Computed values

Compound  Symmetry  System  Method  ΔE vs. the undeformed cell [meV/atom]  Uniaxial tensile stress (negative in compression) [GPa]
trigonal ordered Sn0.2Si0.8C  P3m1  -2% uniaxial strain along [0001]  DFT-PBEsol  6.941  -9.709